Simulation summary

According to HSE06 ΔSCF on r2SCAN+rVV10 geometries, a Br atom (bonded to Br) of intact adsorbed Br2 on (0001) surface of β-Si3N4 with NH2 and NH coverages of 6.0 and 6.0 nm⁻² (0.67 nm⁻² coverage) (remark: its lab check passed, but had no case like this; less sure, as electrons probably drifted into a level that the hole pulls down) has a Br 3d5/2 core-level binding energy (CLBE, from the surface's pre-adsorption vacuum level, aligned to one measured peak) of 72.78 eV.

According to HSE06 ΔSCF on r2SCAN+rVV10 geometries, a Br atom (in Br3Hf; bonded to Hf; one of 3 alike) of the adsorbed product of the step Si-H* + HfBr4 → Si-HfBr3* + HBr on Si(100)-(2×1) with the dangling bond of every dimer atom saturated by one H (0.85 nm⁻² coverage) (remark: its lab check passed, but had no case like this; the product may have lower forms) has a Br 3d5/2 core-level binding energy (CLBE, from the surface's pre-adsorption vacuum level, aligned to one measured peak) of 74.69 eV.

At the PBEsol ΔSCF on r2SCAN+rVV10 geometries level, a Br atom (bonded to Hf, and to Ru of the surface; one of 2 alike) of intact adsorbed HfBr4 on bare Ru(0001) (coverage 0.99 per nm²) (remark: its lab check passed, but had no case like this) shows a Br 3d5/2 core-electron binding energy (CEBE) from EF on a scale anchored to one measured line of 69.28 eV.

At the r2SCAN ΔSCF on r2SCAN+rVV10 geometries level, a Br atom (bonded to 3 Ir of the surface) of reacted HBr (split into Br (on Ir) and H (on Ir)) on bare Ir(111) (coverage 0.98 per nm²) (remark: other products may be lower) shows a Br 3d5/2 core-electron binding energy (CEBE) from EF on a scale anchored to one measured line of 69.24 eV.

At the r2SCAN ΔSCF on r2SCAN+rVV10 geometries level, a Br atom (bonded to 3 F, and to O of the surface) of intact adsorbed BrF3 on hydroxylated α-Al2O3(0001) surface with 15.3 bridging OH groups per nm² (0.73 nm⁻² coverage) (remark: its lab check passed, but had no case like this; less sure, as electrons probably drifted into a level that the hole pulls down) shows a Br 3d5/2 core-level binding energy (CLBE, from the surface's pre-adsorption vacuum level, aligned to one measured peak) of 78.10 eV.

According to PBEsol ΔSCF on r2SCAN+rVV10 geometries, a Br atom (bonded to Hf; accepting an H bond from O; one of 3 alike) of intact adsorbed HfBr4 on OH-terminated amorphous HfO2 (6.7 OH nm⁻²) (0.84 nm⁻² coverage) (remark: its lab check passed, but had no case like this; one small patch, and a learned potential made the glass) has a Br 3d5/2 core-level binding energy (CLBE, from the surface's pre-adsorption vacuum level, aligned to one measured peak) of 73.24 eV.